Computed values

When a film, in (11-20) orientation, of ZnAlPS (approximately 13 Å thick, indexed in the ordered unit cell, with Sb on the outermost P sites) is calculated with LDA, the CBM depth below vacuum is 4.12 eV. We ran HSE06 on Sr19YAg8Zn4 [Cm, monoclinic] and found that its DOS near E_F (about ±0.4 eV) is 0.681 states/eV per atom. We ran PBEsol on MnCu3In4 [I4/mmm] and found that its bulk modulus B is 93 GPa. When a substitutional aluminum impurity at the silicon site (site 4 of 9) in Sn2GeSi9 [Pmm2, orthorhombic] (1 out of 36) is calculated with PBEsol, the ΔE_sub is 0.59 eV. We ran TASK on neutral antisite lithium on the mercury sublattice in Li2HgBr4 [I-42m, tetragonal] (35 atoms per supercell) and found that its total spin magnetic moment of the cell is 0.995 μ_B and its largest local magnetic moment (spin contribution) is 0.127 μ_B. We ran r²SCAN+SOC on Li10Ga2SeS7 [Pm, monoclinic] (well-separated dopants) (remark: doubtful: it includes the strain energy of another functional's geometry) and found that its pair interaction energy (negative = attractive) is -0.009 eV. When neutral oxygen in an interstitial position in In7GaP4As4 [Pmm2, orthorhombic] (32-atom supercell, referenced to the pure elements) is calculated with MACE-MPA-0+D3(BJ) (machine-learned potential), the defect formation energy is -1.64 eV. We ran optB86b-vdW on a substitutional lead impurity at the phosphorus site (3-fold site) in MgP2 [Cmce, orthorhombic] (1 out of 48) (remark: doubtful: the moment doesn't fit the electron count, so bands are partly filled on this k-mesh) and found that its calculated E_LUMO − E_HOMO is 0.000 eV. We ran PBEsol on a film, in (110) orientation, of HfAu2Zn (ca. 9 Å thick) and found that its DOS near E_F (about ±0.2 eV) is 0.581 states/eV per atom. We ran mBEEF on a (110)-oriented surface of Ir2Ni [I4/mmm, tetragonal] (film 9.5 angstroms in thickness) and found that its calculated bandgap is 0.00 eV. We ran r2SCAN on YRu4P2 [P42/mnm] and found that its atomic volume is 14.9 Å3/atom. We ran r²SCAN+D4 on Sb substituting for Se in BeSe [P4/nmm] (1 in 16) and found that its total spin magnetic moment of the cell is 1 μ_B and its largest local magnetic moment (spin contribution) is 0.212 μ_B. We ran PBEsol on Fe substituting for Rh in TiRh3 [P63/mmc] (1 in 18) and found that its ΔE_sub is 0.66 eV. When a substitutional scandium impurity at the titanium site in TiCoPtAl [R3m, rhombohedral] (1 out of 8) is calculated with HSE06, the calculated width of the largest electronic gap close to E_F is 0.496 eV and the calculated E_LUMO − E_HOMO is 0.000 eV. We ran PBEsol+DMFT on a neutral nickel vacancy (next to 6 Co, 3 In and 2 Sb) in Co2Ni2InSb [P-6m2, hexagonal] (36 atoms per supercell) (remark: not the ground state) and found that its largest paramagnetic-state d-shell local moment at long times is 0.722 μ_B and its maximum equal-time d-shell moment is 1.535 μ_B. When MgPt2Si2 [C2/m, monoclinic] is calculated with r²SCAN-L, the DOS near E_F (about ±0.2 eV) is 0.272 states/eV per atom. We ran r2SCAN on a (100)-oriented surface of Cu2InGaSe2Te2 [C2, monoclinic] (film 14.7 angstroms in thickness) and found that its CBM depth below vacuum is 3.82 eV. We ran PBEsol on Ca6VSO7 [F-43m, cubic] and found that its DOS near E_F (about ±0.4 eV) is 0.273 states/eV per atom, its degree of spin polarisation around E_F is 98.86 %, its largest local magnetic moment (spin contribution) is 0.854 μ_B and its energy relative to the composition-weighted average of Ca6VO8 and Ca6VS8 in their Fm-3m forms is 138.8 meV per atom. When a (010)-oriented surface of MgZn2Se2Te [Cm, monoclinic] (film 6.2 angstroms in thickness) is calculated with r2SCAN, the VBM depth below vacuum is 5.88 eV. We ran HSE06 on the (11-20) surface of Cs2Y2S3Te [P3m1] (10.3 Å film) and found that its CBM depth below vacuum is 1.59 eV. We ran LDA on the (110) surface of Ag2In2GeO6 [C2/m] (9.4 Å film) and found that its VBM depth below vacuum is 5.29 eV. When Mg5NiRh5P [P1] (far pair) is calculated with HSE06 (remark: doubtful: it includes the strain energy of another functional's geometry), the pair interaction energy (negative = attractive) is 0.100 eV. We ran PBEsol on a substitutional silver impurity at the gold site (site 4 of 4) in Au9CuIn2 [P4/mmm, tetragonal] (1 out of 18) and found that its ΔE_sub is -0.02 eV. When the (010) surface of Ga2S2Te [Cc] (6.9 Å film) is calculated with LDA, the VBM depth below vacuum is 5.54 eV. We ran BEEF-vdW on AgInSn [R3m, rhombohedral] and found that its DOS near E_F (about ±0.2 eV) is 0.449 states/eV per atom and its Fermi velocity averaged over the Fermi surface is 9.606 10⁵ m/s. When a substitutional phosphorus impurity at the sulfur site (site 1 of 3) in HfSnS3Se [Imm2, orthorhombic] (1 out of 12) is calculated with RS-DDH, the calculated E_LUMO − E_HOMO is 0.000 eV. When a substitutional antimony impurity at the molybdenum site in La2MoO5 [I4/m, tetragonal] (1 out of 4) is calculated with PBEsol+DMFT, the largest paramagnetic-state d-shell local moment at long times is 0.483 μ_B and the maximum equal-time d-shell moment is 1.656 μ_B. We ran HSE06 on InGa3AsSb3 [R3m, rhombohedral] and found that its DOS near E_F (about ±0.4 eV) is 0.037 states/eV per atom. When the (001) surface of Ti2Nb2C3 [C2/m] (15.8 Å film) is calculated with PET-OMat-S (machine-learned potential), the surface energy γ is 2.03 J m⁻². We ran HSE06 on a substitutional zinc impurity at the tin site in alpha-tin(II) sulfide (1 out of 16) and found that its calculated width of the largest electronic gap close to E_F is 1.450 eV and its calculated E_LUMO − E_HOMO is 1.450 eV. As measured, undoped SnS (orthorhombic, Pnma) has a band gap of 1.1 eV (approximate). We ran HSE06 on a (100)-oriented surface of UCuBi2 [P4/nmm, tetragonal] (film 9.0 angstroms in thickness) (remark: not the ground state) and found that its net magnetization is 0.71 Bohr magnetons per atom. We ran HSE06 on a (10-10)-oriented surface of Sc4RhPd2Ga [R-3m, rhombohedral] (film 6.7 angstroms in thickness) and found that its DOS near E_F (about ±0.2 eV) is 0.566 states/eV per atom.